Simulation summary

A neutral vacant Se site (VSe) (site 2 of 5) in Hf₄S₂Se₅Te in #6 (simulation box of 48 atoms) was studied in PBEsol, where its theoretical gap between filled and empty levels equals 0.000 eV.

Experimentally, KTaO3 (Pm-3m) has a band gap of 3.5 eV (n-type). Substitutional As on the Ta site (AsTa) in cubic KTaO₃ (on 1 of 8 sublattice sites) was studied in optB86b-vdW, where its theoretical widest gap near the Fermi level equals 1.604 eV and its theoretical gap between filled and empty levels equals 1.604 eV.

Within r2SCAN, the (101̄0) surface plane of Al₃AsSb₂ in #186 (film thickness 7.3 Å) is found to have an ionization energy of 5.1 eV.

ZrUS2Se2 in Pmn21 was studied in r2SCAN, where its volume equals 21 Å³ per atom.

Within LDA, substitutional Au on the Fe site (AuFe) (next to 6 Ga and 3 U) in U₃Fe₂PtGa₃ in #143 (on 1 of 6 sublattice sites) is found to have a density of states within about 0.4 eV of the Fermi level of 1.700 states/eV per atom, a spin polarisation near the Fermi level of 22.38 %, a net spin moment of the cell of 5.965 μB and a largest spin moment on one atom of 0.795 μB.

Within PBEsol, the (112̄0) surface plane of Ca₅ZnPb₃ in #193 (film thickness 9.4 Å) is found to have a work function of 3.4 eV.

Within HSE06, the (100) surface plane of Ag₂InBS₄ in #82 (film thickness 8.3 Å) is found to have a surface energy of 0.6 J/m².

Within PBEsol, the (110) surface plane of RhZn in #221 (film thickness 6.3 Å) is found to have a work function of 5.0 eV.

A neutral vacant Zn site (VZn) (site 2 of 2) in Sc₂Zn₃Si in #69 (36-atom supercell, elemental reference states) was studied in rev-vdW-DF2 (remark: doubtful: it includes the strain energy of another functional's geometry), where its formation energy equals 1.2 eV.

Within PBEsol, the (110) surface of CoPtNi2Al4 in P4mm (6.1 Å film) is found to have a magnetic moment of 0.0 μB per atom.

HfNb₂Zr₃GeSi₂ in #38 was studied in r2SCAN, where its theoretical band gap equals 0.0 eV.

Ti₄MoC₄ in #87 was studied in TASK, where its density of states within about 0.4 eV of the Fermi level equals 0.406 states/eV per atom.

Within r2SCAN+D3(BJ), a neutral Pt-on-Zr antisite in Zr2PtS6 in P-3m1 (36-atom cell) is found to have a theoretical widest gap near the Fermi level of 0.763 eV and a theoretical gap between filled and empty levels of 0.763 eV.

VRuNiGa in I-4m2 was studied in r2SCAN, where its density of states within about 0.4 eV of the Fermi level equals 0.653 states/eV per atom.

Within r2SCAN, the (001) surface plane of CrPdAs in #62 (film thickness 7.5 Å) is found to have a magnetic moment of 1.1 μB per atom.

Within BEEF-vdW, substitutional Hf on the Cu site (HfCu) in stannite Cu₂ZnGeSe₄ (on 1 of 8 sublattice sites) is found to have a substitution energy of -0.4 eV.

Ta₂Pd₄Hg₃ in #12 was studied in r2SCAN, where its density of states within about 0.4 eV of the Fermi level equals 0.623 states/eV per atom.

Within HSE06, Ti₂ZrCoRh₂ in #107 (remark: doubtful: it includes the strain energy of another functional's geometry) is found to have a formation energy of -0.8 eV per atom.

Within r2SCAN, a neutral H interstitial (Hᵢ) in Mg₂CdZnO₄ in #8 (simulation box of 32 atoms) is found to have a theoretical widest gap near the Fermi level of 1.411 eV and a theoretical gap between filled and empty levels of 0.000 eV.

SrCu in #194 was studied in AM05 (remark: doubtful), where its density of states within about 0.4 eV of the Fermi level equals 0.575 states/eV per atom.

Within r2SCAN+D3(BJ)-ATM, the (001) surface plane of BaCuGa₂ in #63 (film thickness 10.6 Å) is found to have a density of states within about 0.2 eV of the Fermi level of 0.536 states/eV per atom.

Within r2SCAN+D3(BJ), substitutional Ru on the Nb site (RuNb) in Mg₂ScNbO₆ in #146 (on 1 of 4 sublattice sites) is found to have a substitution energy of 6.8 eV.

The (311) surface of RhSn2 in Fm-3m (11.4 Å film) was studied in r2SCAN+SOC (remark: doubtful: it includes the strain energy of another functional's geometry), where its surface energy equals 1.1 J/m².

The (100) surface of GaAlAsSb in Pmm2 (18.8 Å film) was studied in WC, where its electron affinity equals 4.0 eV.

The (001) surface plane of Fe₅Co₆Al in #71 (film thickness 6.0 Å) was studied in PET-OMat-S (machine-learned potential), where its surface energy equals 2.5 J/m².

Within PET-OMat-S (machine-learned potential), Pd₂AgCu₃ in #123 is found to have a formation energy of -0.1 eV per atom.

Within PET-OMAD-S (machine-learned potential), a neutral vacant Ge site (VGe) (4-fold site) in GeS in #38 (Ge-rich environment, 24 atoms per supercell) (remark: doubtful: it includes the strain energy of another functional's geometry) is found to have a formation energy of 1.4 eV.

Within r2SCAN+rVV10, N substituting for O (site 1 of 3) in Ca2Co3O8 in C2/m (1 in 16) (remark: doubtful: it includes the strain energy of another functional's geometry) is found to have a substitution energy of 3.7 eV.

Within vdW-DF2, a neutral Ti vacancy (next to 1 Al, 1 Nb, 8 Ru and 4 Ti) in Ti3Nb2Ru6Al in Pmm2 (24-atom cell) (remark: doubtful: the average over energy may be far from the value at the Fermi level itself, and can even change the other way) is found to have a density of states within about 0.4 eV of the Fermi level of 0.389 states/eV per atom.

Within HSE06, the (110) surface plane of K₂PuCl₆ in #12 (film thickness 5.9 Å) is found to have an electron affinity of 4.9 eV.

Within vdW-DF2, Ti₃Ir₂Pd in #123 is found to have a density of states within about 0.4 eV of the Fermi level of 1.136 states/eV per atom.

Within HSE06, substitutional Ba on the Sr site (BaSr) in Sr₃CaSe₄ in #221 (on 1 of 12 sublattice sites) is found to have a theoretical widest gap near the Fermi level of 2.990 eV and a theoretical gap between filled and empty levels of 2.990 eV.